{"compound": "NbZr2CuS6", "space_group": "P312, no. 149", "method": "r²SCAN+rVV10", "largest atomic magnetic moment [μ_B]": 0.44, "spontaneous magnetization [T]": 0.00, "magnitude of the spin polarisation of the Fermi-level density of states [%]": 0.0, "FM stabilisation energy against the most favourable competing order [meV per magnetic atom]": -9}
{"compound": "tetragonal LaOF", "space_group": "P4/nmm, no. 129", "method": "PBEsol, quasi-harmonic to first order", "orientationally averaged linear TEC α at room temperature (GGA-PBEsol) [×10⁻⁶ K⁻¹]": 14.1, "linear thermal expansivity α averaged from 300 K to 1000 K using the PBEsol functional [×10⁻⁶ K⁻¹]": 15.1, "Grüneisen γ (PBEsol, 300 K)": 2.08, "αa at room temperature (PBEsol) [×10⁻⁶ K⁻¹]": 13.3, "PBEsol thermal expansion coefficient of lattice parameter b at room temperature [×10⁻⁶ K⁻¹]": 13.3, "αc (300 K, PBEsol) [×10⁻⁶ K⁻¹]": 15.7}